r²SCAN+rVV10 predicts that the point defect Pd_{Ni} in cubic NiSeS in No. 198 (1 in 8) has a density of states within about 0.4 eV of the Fermi energy of 0.673 states/eV per atom. DFT (r2SCAN) gives V substituting for Ta (site 1 of 4) in Ta5Mo3 in I4mm (1 in 20) a ΔE_sub of 0.30 eV. mBEEF gives the point defect V_{Ta}^{×} (site 4 of 5) in monoclinic Ta11Ru in No. 12 (24-atom cell, Ta-rich) (remark: doubtful: it includes the strain energy of another functional's geometry) a defect formation enthalpy ΔHf of 3.93 eV. WC predicts that a neutral Ge vacancy (site 1 of 2) in Ge2Si5 in I-4m2 (70-atom cell, Ge-rich) (remark: doubtful: it includes the strain energy of another functional's geometry) has a defect formation enthalpy ΔHf of 2.89 eV. r²SCAN+SOC gives the point defect Sb_{Ge} in tetragonal Mg2AgGeTe4 in No. 121 (1 in 5) (remark: doubtful: it includes the strain energy of another functional's geometry) a ΔE_sub of 0.15 eV. DFT (r2SCAN) gives the point defect Zr_{Hf} (site 2 of 2) in hexagonal SrHf3As4 in No. 194 (1 in 18) a density of states within about 0.4 eV of the Fermi energy of 0.332 states/eV per atom. DFT-PBEsol gives orthorhombic Mg3HfTi2Pd6 in No. 65 a mean nearest-neighbour (NN) distance of titanium for a coordination number of 8 of 2.702 Å. DFT-PBEsol predicts that hexagonal Hf3Zr3GaBi2 in No. 189 has a density of states within about 0.4 eV of the Fermi energy of 0.426 states/eV per atom.